Relaxed structures from a DFT study of a Si dangling bond (backed by three Si, a centre of the Pb family) near the interface of SiO2 on Si(001) (model 3)

They can include metastable forms and reference structures, such as a clean host or a free molecule. Learned potentials proposed many of the starting structures, and made any amorphous part.

A reaction's end (FH5O69Si133), relaxed in HSE06:
208
Lattice="10.8886 0 0 0 10.8886 0 0.5359 0.1607 30.0152" pbc="T T T"
O 2.822 8.178 0.177
O 8.321 2.701 0.275
Si 4.407 4.117 0.64
Si 1.667 7.089 0.626
Si 3.937 9.303 0.647
Si 1.292 1.275 0.73
Si 7.249 1.562 0.794
Si 7.466 7.374 0.794
Si 9.152 9.103 0.756
Si 9.438 3.768 0.851
Si 2.831 5.408 1.87
Si 2.823 0.013 1.987
Si 8.329 5.51 1.989
Si 0.095 8.197 1.981
Si 5.585 8.199 1.96
Si 5.671 2.767 2.066
Si 8.3 10.838 2.11
Si 0.05 2.607 2.188
Si 4.224 1.372 3.334
Si 1.496 4.074 3.332
Si 4.23 6.753 3.28
Si 6.984 4.152 3.411
Si 9.72 6.78 3.389
Si 1.457 9.549 3.364
Si 6.845 9.555 3.421
Si 9.634 1.255 3.529
Si 2.854 8.136 4.648
Si 2.857 2.721 4.7
Si 0.167 5.418 4.743
Si 5.561 5.454 4.734
Si 8.281 8.152 4.697
Si 5.527 0.026 4.769
Si 8.292 2.723 4.766
Si 0.144 10.831 4.824
Si 1.503 1.359 6.096
Si 6.911 1.374 6.11
Si 4.21 4.075 6.08
Si 9.683 4.06 6.102
Si 1.523 6.795 6.072
Si 6.933 6.807 6.088
Si 4.174 9.5 6.07
Si 9.63 9.477 6.114
Si 2.862 5.432 7.448
Si 8.299 5.423 7.43
Si 11.018 8.122 7.435
Si 5.556 8.162 7.439
Si 2.832 10.862 7.442
Si 8.276 10.876 7.445
Si 0.137 2.696 7.466
Si 5.56 2.727 7.455
Si 4.196 1.347 8.777
Si 9.637 1.339 8.814
Si 1.507 4.058 8.807
Si 6.942 4.072 8.806
Si 4.218 6.79 8.821
Si 9.67 6.762 8.794
Si 1.464 9.499 8.799
Si 6.91 9.523 8.806
Si 8.284 8.123 10.116
Si 5.54 10.903 10.142
Si 2.869 2.695 10.162
Si 8.285 2.711 10.183
Si 5.591 5.421 10.172
Si 11.028 5.402 10.154
Si 2.833 8.152 10.164
Si 10.982 10.845 10.156
Si 1.479 1.323 11.474
Si 6.865 1.376 11.526
Si 4.242 4.05 11.535
Si 9.673 4.067 11.535
Si 1.497 6.749 11.518
Si 6.962 6.777 11.523
Si 9.603 9.47 11.496
Si 4.189 9.55 11.502
Si 11.054 2.684 12.84
Si 10.951 8.069 12.827
Si 5.573 8.175 12.799
Si 8.176 10.821 12.802
Si 2.914 5.424 12.88
Si 8.324 5.422 12.92
Si 2.79 10.864 12.877
Si 5.556 2.721 12.985
Si 9.606 1.264 14.034
Si 1.461 9.363 14.137
Si 1.569 4.024 14.205
Si 4.286 6.853 14.204
Si 4.119 1.334 14.296
Si 6.963 4.129 14.343
Si 9.663 6.775 14.331
Si 6.87 9.481 14.259
Si 10.927 10.738 15.342
Si 8.469 2.7 15.488
Si 5.143 10.521 15.519
Si 11.151 5.397 15.564
Si 5.802 5.759 15.648
Si 2.881 8.157 15.555
Si 3.052 2.922 15.721
Si 8.262 8.188 15.654
O 1.018 0.95 16.047
F 6.122 0.763 16.659
Si 10.159 3.692 16.771
Si 4.276 4.557 16.812
Si 1.865 6.513 16.877
Si 9.486 9.737 16.867
Si 3.622 9.761 17.083
Si 7.623 1.35 17.151
Si 0.837 2.028 17.236
O 2.36 2.595 17.223
Si 6.875 7.198 17.269
O 3.07 5.52 17.398
O 8.468 10.911 17.46
O 5.147 3.848 18.002
H 9.637 4.082 18.093
O 1.134 7.122 18.201
O 10.127 8.99 18.166
Si 5.245 8.606 18.289
O 11.204 1.241 18.546
O 7.138 2.122 18.463
Si 6.401 3.491 18.94
Si 10.708 7.682 18.934
O 7.557 4.613 18.97
O 9.582 6.51 18.962
O 5.94 9.859 19.144
Si 7.998 6.168 19.168
O 4.749 7.557 19.483
Si 10.946 1.257 20.138
O 5.801 3.256 20.395
O 11.136 8.165 20.414
O 9.362 1.182 20.507
Si 5.661 10.428 20.637
O 4.733 0.858 20.704
O 0.674 2.636 20.671
O 7.765 6.447 20.764
O 0.744 10.808 20.752
O 3.249 2.96 21.048
Si 4.562 7.714 21.086
Si 4.73 2.386 21.226
O 7.076 10.845 21.271
O 1.611 4.988 21.41
Si 10.987 9.457 21.373
O 3.052 7.285 21.471
O 4.902 9.256 21.469
Si 8.614 0.226 21.594
Si 1.778 3.37 21.581
O 9.4 9.703 21.6
O 5.529 6.754 21.948
Si 7.017 6.187 22.184
Si 2.354 6.102 22.317
O 6.976 4.622 22.634
O 5.249 2.54 22.751
O 0.808 9.187 22.788
O 8.716 0.912 23.043
O 1.49 2.859 23.08
O 3.493 5.279 23.12
O 1.365 6.722 23.425
O 7.7 7.009 23.401
Si 6.224 3.534 23.582
H 1.935 3.268 23.827
Si 0.68 8.082 23.954
O 10.037 7.755 24.253
O 7.248 2.596 24.406
Si 8.092 1.219 24.489
O 5.339 4.352 24.663
Si 3.93 5.127 24.655
Si 8.598 7.253 24.721
O 7.17 10.843 24.956
O 2.748 4.227 25.316
O 4.072 6.573 25.342
O 1.368 8.632 25.288
O 9.334 1.453 25.497
O 8.738 5.854 25.54
O 7.99 8.416 25.68
O 5.463 8.824 25.744
Si 6.893 9.579 25.941
H 2.835 10.608 25.872
O 0.77 2.692 26.161
Si 4.559 7.66 26.436
Si 2.153 9.442 26.442
Si 10.163 2.238 26.629
Si 2.042 3.574 26.615
O 9.368 3.617 26.971
Si 8.981 5.196 26.999
O 3.259 8.403 27.056
O 3.132 2.629 27.334
O 5.315 4.143 27.433
O 6.925 10.188 27.447
O 5.404 6.826 27.55
O 1.629 4.772 27.603
O 1.101 9.956 27.563
O 10.192 6.021 27.718
O 10.349 1.179 27.85
O 5.367 1.441 27.773
O 7.614 5.362 27.836
Si 4.575 2.823 28.026
Si 6.033 5.44 28.112
Si 6.149 0.228 28.519
Si 0.583 5.514 28.578
Si 11.024 10.77 28.57
O 9.926 9.747 29.197
O 1.389 6.701 29.318
O 5.104 10.184 29.332
H 7.718 7.287 29.379
O 7.207 0.924 29.511
O 4.406 3.13 29.607
O 10.91 4.439 29.635
O 5.776 5.351 29.717
H 2.391 2.378 29.778
O 0.953 0.361 29.873
